First-principles data

Calculations on the Y_Al–B_Al center in wurtzite aluminium nitride (P6_3mc) (most favourable atomic arrangement for each defect charge) with hybrid DFT (HSE06) (remark: it may have changed its form; not checked against measurements) yield a change in formation energy at -2% biaxial strain in the (001) plane (charge 0) of 296 meV.